Computed values

[a mean-field microkinetic model on optB88-vdW//rev-vdW-DF2 (worse than guessing on published processes)] Rh(acac)3–O2–H2 thermal ALD process for Rh on Rh(111), doses: 10 Pa for 2 s then 100 Pa for 10 s then 100 Pa for 10 s, with 5 s purges, acac: acetylacetonate (remark: this model missed its lab check; the model has no sink for the precursor's carbon, so any that stays limits growth; self-limited growth): net growth per cycle (GPC) of Rh at 200 °C = 0.84 atoms/nm², net growth per cycle (GPC) of Rh at 300 °C = 0.78 atoms/nm², net growth per cycle (GPC) of Rh at 400 °C = 0.58 atoms/nm²